[v2-sregTM] VSeS (Pm), AFM, alternating (001) planes: density of states within about 0.4 eV of the Fermi energy = 0.466 states/eV per atom, spin polarisation near the Fermi level = -29.28 %, largest local spin magnetic moment μ_spin = 0.829 Bohr magnetons
[DFT-PBEsol] SnAlV₆ (P-3): density of states within about 0.4 eV of the Fermi energy = 1.301 states/eV per atom, maximum zone-centre vibrational frequency of the computational cell = 381.8 cm⁻¹, energy relative to the ordered Pm-3 structure = -15.86 meV atom⁻¹
[DFT-r2SCAN] Sr4Cr3O10 (I4/mmm), -1.6% biaxial strain in the (001) plane (remark: not the ground state): density of states within about 0.4 eV of the Fermi energy = 0.435 states/eV per atom, spin polarisation near the Fermi level = 99.82 %, largest local spin magnetic moment μ_spin = 2.023 Bohr magnetons, strain-induced change in total energy = -0.514 meV atom⁻¹, direction-averaged in-plane stress σip (positive for tension) = -1.524 GPa
[rev-vdW-DF2] VWTa₂Se₈ (P3m1), keeping the Ta₂WVS₈ lattice (remark: doubtful): density of states within about 0.4 eV of the Fermi energy = 0.531 states/eV per atom, spin polarisation near the Fermi level = -4.32 %
[BEEF-vdW] PbSnPt₁₀ (Pmmm): density of states within about 0.4 eV of the Fermi energy = 0.896 states/eV per atom
[DFT-r2SCAN] NbHfPbBaO₆ (P4/nmm) (remark: doubtful: the average over energy may be far from the value at the Fermi level itself, and can even change the other way): density of states within about 0.4 eV of the Fermi energy = 0.329 states/eV per atom
[DFT-PBEsol] Sc2Co3Ir3B4 (P6/mmm), +3.38% shear strain between [1-100] and [0001]: density of states within about 0.4 eV of the Fermi energy = 0.545 states/eV per atom, largest local spin magnetic moment μ_spin = 0.000 Bohr magnetons, strain-induced change in total energy = 5.581 meV atom⁻¹, shearing stress (τ) = 4.581 GPa
[DFT-r2SCAN] Y₄Sb₃Bi (Fmmm): density of states within about 0.4 eV of the Fermi energy = 0.110 states/eV per atom
[DFT (LDA)] Ti₆ZrC₂N₅ (Cm), [010] axis strained uniaxially by -3%: density of states within about 0.4 eV of the Fermi energy = 0.331 states/eV per atom
[DFT-PBEsol] Ni₂Co₂RuSi₁₀ (R3m), [0001] axis strained by +2.4%, remaining dimensions unchanged: density of states within about 0.4 eV of the Fermi energy = 0.276 states/eV per atom, strain-induced change in total energy = 6.787 meV atom⁻¹, σ_uniaxial (tensile > 0) = 6.995 GPa
[DFT (LDA)] Sn₂Ag₂Ca₃As₄ (P-3m1), (0001) in-plane biaxial strain of +1%: density of states within about 0.4 eV of the Fermi energy = 0.157 states/eV per atom
[DFT-PBEsol] Ir₇Zr₄Ge₆ (Im-3m): density of states within about 0.4 eV of the Fermi energy = 0.302 states/eV per atom